Calculated properties

Y5Ge2Sb [I4/mcm] by r²SCAN → plasma energy 1.80 eV, rms electron group velocity at E_F 2.27 ×10⁵ m/s, resistivity–mean free path product (ρλ) 37.4 ×10⁻¹⁶ Ω m², lowest free-carrier plasma energy 1.64 eV, max. plasma freq. 2.09 eV, product of bulk resistivity and mean free path (ρ_0λ) along the optimal axis 29.2 ×10⁻¹⁶ Ω m²